First-principles data

RPBE//rev-vdW-DF2 predicts that the reaction CH<sub>3</sub>N(CH<sub>2</sub>)NH<sub>2</sub>* + O* → CH<sub>3</sub>N(CH)NH<sub>2</sub>* + OH* on the Ru(0001) surface has an E<sub>a</sub> relative to separately adsorbed reactants of 1.62 eV.
RPBE//rev-vdW-DF2 gives the reaction MoF<sub>2</sub>* + H* → MoF* + HF* on the Mo(321) surface (remark: the path may rise further; only an estimate, as no saddle converged) an E<sub>a</sub> relative to separately adsorbed reactants of 2.23 eV.